Calculated properties

* α-quartz GeO2 (P3121), Si on Ge's site next to Si on Ge's site, charge 0, C1 symmetry, local vibrational mode: the 10th highest of 16, in a phonon gap: r²SCAN (remark: its lab check passed, but had no case like this) harmonic isotope shift for ²⁸Si → ³⁰Si at both Si atoms of the defect -7.6 1/cm
* 2H-aluminum nitride, germanium atom occupying an aluminum lattice site next to a silicon atom occupying an aluminum lattice site, charge -2, Cs symmetry, local vibrational mode: the only one, mainly a stretch of N-Si: r²SCAN harmonic vibrational frequency shift on substituting ³⁰Si for the defect's ²⁸Si -7.2 1/cm, isotopic shift in harmonic frequency on replacing ¹⁴N with ¹⁵N at a site 1.65 Å from the defect's Si -25.6 1/cm
* alpha-alumina, carbon atom occupying an aluminum lattice site next to a silicon atom occupying an aluminum lattice site, charge -1, C1 symmetry, local vibrational mode: the 4th highest of 5: r²SCAN (remark: its lab check passed, but had no case like this) harmonic vibrational frequency shift on substituting ¹³C for the defect's ¹²C -16.4 1/cm, harmonic vibrational frequency shift on substituting ³⁰Si for the defect's ²⁸Si -0.8 1/cm
* hexagonal lanthanum oxide, aluminum atom occupying a lanthanum lattice site next to interstitial hydrogen, charge +1, C1 but nearly Cs symmetry, local vibrational mode: the 3rd highest of 7, shared by the defect's Al and H: r²SCAN (remark: its lab check passed, but had no case like this) H→D isotope shift of the defect's harmonic vibrational frequency -17.2 1/cm, harmonic H/D frequency ratio with the defect's H replaced by D 1.025, ¹⁶O → ¹⁸O isotope shift of the harmonic frequency for an O atom 1.79 Å from the defect Al atom -5.9 1/cm
* cubic BAs (F-43m), C on As's site next to a vacancy of B, charge -1, C3v symmetry, local vibrational mode: the highest of 5, 2-fold degenerate: r²SCAN (remark: the ground state's spin is unsure; another spin is lower in r2SCAN) harmonic vibrational frequency shift on substituting ¹³C for the defect's ¹²C -20.4 1/cm
* CuAu-type In0.5Ga0.5As, carbon atom occupying an arsenic lattice site next to a carbon atom occupying an arsenic lattice site, In and Ga in alternate (001) planes (the real alloy is mostly random), charge +2, C1 symmetry, local vibrational mode: the 3rd highest of 4 found about its light atoms: r²SCAN ¹²C→¹³C isotope shift of the harmonic frequency with both defect C atoms substituted -8.2 1/cm
* rock-salt magnesium oxide, boron atom occupying a magnesium lattice site next to a fluorine atom occupying an oxygen lattice site, charge -1, C1 but nearly Cs symmetry, local vibrational mode: the only one, mainly a stretch of O-B: r²SCAN (remark: its lab check passed, but had no case like this) harmonic vibrational frequency shift on substituting ¹⁰B for the defect's ¹¹B 25.5 1/cm, ¹⁶O → ¹⁸O isotope shift of the harmonic frequency for an O atom 1.42 Å from the defect B atom -26.6 1/cm
* bixbyite yttrium oxide, fluorine atom occupying an oxygen lattice site next to a silicon atom occupying an yttrium lattice site, charge 0, C1 symmetry, local vibrational mode: the 3rd highest of 3: r²SCAN (remark: its lab check passed, but had no case like this) harmonic vibrational frequency shift on substituting ³⁰Si for the defect's ²⁸Si -4.9 1/cm
* zinc-blende aluminum arsenide, carbon atom occupying an arsenic lattice site next to interstitial hydrogen, charge -2, C2v symmetry, local vibrational mode: the 13th highest of 14, mostly of atoms other than the defect's H and C, in a phonon gap: r²SCAN (remark: its lab check passed, but had no case like this) harmonic vibrational frequency shift on substituting ¹³C for the defect's ¹²C -1.0 1/cm
* sinoite (disilicon dinitride oxide), carbon atom occupying a nitrogen lattice site next to nitrogen on the oxygen site, charge +2, C1 symmetry, local vibrational mode: the 2nd highest of 2, mainly a stretch of Si-N, in a phonon gap: r²SCAN (remark: its lab check passed, but had no case like this; may lie within the host's longitudinal optical band) harmonic ¹⁴N → ¹⁵N isotope shift for the defect N atom -12.9 1/cm, harmonic vibrational frequency shift on substituting ¹³C for the defect's ¹²C -1.7 1/cm, Δω_harm (²⁸Si→³⁰Si, one Si at 1.77 Å from defect N) -5.9 1/cm
* wurtzite GaN (P63mc), Si on Ga's site next to interstitial N, charge +1, Cs symmetry, local vibrational mode: the 9th highest of 11, in a phonon gap: r²SCAN (remark: its lab check passed, but had no case like this) harmonic ¹⁴N → ¹⁵N isotope shift for the defect N atom -0.6 1/cm, harmonic vibrational frequency shift on substituting ³⁰Si for the defect's ²⁸Si -5.4 1/cm
* bixbyite indium oxide (Ia-3), nitrogen atom occupying an oxygen lattice site next to a titanium atom occupying an indium lattice site, charge +3, C1 symmetry, local vibrational mode: the highest of 2 found about its light atoms, mainly a stretch of O-N: r²SCAN (remark: its lab check passed, but had no case like this) harmonic ¹⁴N → ¹⁵N isotope shift for the defect N atom -18.9 1/cm, ¹⁶O → ¹⁸O isotope shift of the harmonic frequency for an O atom 1.36 Å from the defect N atom -27.9 1/cm